Q: What does rVV10 give for rhombohedral BiSb₂Te₄ in R3̄m (remark: without LO-TO splitting)?
A: The highest zone-center phonon is 127 cm-1.

Task: estimate the DFT-PBEsol result for orthorhombic SnCoFeCuGe in Pmma (90° spiral spin structure).
Answer: magnetic moment 0.00 μB/atom

Task: estimate the DFT-PBEsol result for trigonal FeZnRbCsH₆ in P3m1.
Answer: lowest optical phonon at the zone centre (negative if imaginary) 56.11 cm⁻¹

Q: What does DFT-PBEsol give for MnPd2Pt9 in P4/mmm?
A: The density of states within about 0.4 eV of the Fermi level is 1.259 states/eV per atom, the spin polarisation near the Fermi level is 12.47 %, the shear modulus (Hill average) is 83.21 GPa, the Young's modulus (Hill average) is 225.6 GPa, the elastic constant C11 is 336.2 GPa and the elastic constant C12 is 229.8 GPa.

Task: estimate the DFT-PBEsol result for tetragonal Al₃CoRh₂ in P4/mmm.
Answer: elastic constant C13 135.9 GPa, elastic constant C33 351.7 GPa, elastic constant C44 128.0 GPa, largest spin moment on one atom 0.276 μB, Poisson's ratio (Hill average) 0.263 and longitudinal speed of sound in a polycrystal 6.860 km/s

Q: What does DFT (LDA) give for tetragonal Al₈Ru₂Ni₃Rh₃ in P4/mmm (ordered, space group P4/mmm, 50% unlike pairs)?
A: The density of states within about 0.4 eV of the Fermi level is 0.349 states/eV per atom.

Q: What does DFT-r2SCAN give for monoclinic CaSbO₃ in C2/m?
A: The formation energy is -2.23 eV/atom.

Q: What does DFT-r2SCAN give for rhombohedral CuPdLa₂O₆ in R3̄?
A: The volume is 12.2 Å³/atom.